Computed values

Ti3W on a silica substrate | r²SCAN with HSE06 band edges (remark: a learned potential made the glass; doubtful) | p-type SBH: 5.496 eV
O-terminated diamond(100)/ScPd2Ga interface | r²SCAN | γ_int: -2.67 J/m^2
copper(111)/alumina(100) (β-gallia type) | r²SCAN+rVV10 with HSE06 band edges | n-type SBH: 2.88 eV [measured: Cu on Al2O3 (amorphous): Schottky barrier for electrons = 3.6 eV (ALD film on (100) Si, not crystallized, internal photoemission)]
indium antimonide (100) on a chromium disilicide (10-10) substrate | r²SCAN+rVV10 | shortest film–substrate distance: 2.64 angstrom
tungsten(110)/MnP-structured platinum silicide (111) | r²SCAN+rVV10 | work of separation (WoS): 4.21 J/m^2 | work of adhesion (capped at twice the metal surface energy): 4.21 J/m^2 | equilibrium wetting angle θ_eq: 86 ° | interfacial distance: 1.91 angstrom
In on N-terminated diamond(110) | r²SCAN | γ_int: 5.78 J/m^2
2L-SnSe | r²SCAN+rVV10 | interlayer separation energy: 0.501 J/m^2 | shear stiffness K_s: 36.8 GPa/nm | spacing between the closest atomic planes of the two layers: 2.771 angstrom
4H-SiC/Ge0.7Al0.3O1.85 interface | dielectric-dependent PBE0 (remark: a learned potential made the glass) | calculated energy gap of the insulator: 6.759 eV
gallium arsenide/Ti0.8Al0.2O1.9 interface | dielectric-dependent PBE0 (remark: a learned potential made the glass; this method failed its lab check) | calculated energy gap of the insulator: 4.718 eV
SiGe/Al0.6Mg0.4O1.3 interface | r²SCAN with hybrid band edges (remark: a learned potential made the glass; this method failed its lab check) | CBO (Al0.6Mg0.4O1.3 minus SiGe): 2.269 eV | VBO (barrier for holes from SiGe into Al0.6Mg0.4O1.3): 3.703 eV
Nb5Se4(100) on a silicon carbide (110) (F-43m) substrate | r²SCAN+rVV10 | shortest film–substrate distance: 1.95 angstrom | interface dipole: -0.95 eV
Si2CN4(100) on a Cu2ZnSiTe4(110) substrate | r²SCAN+rVV10 | work of interfacial separation: 0.45 J/m^2 | shortest film–substrate distance: 1.92 angstrom | interface dipole: 0.21 eV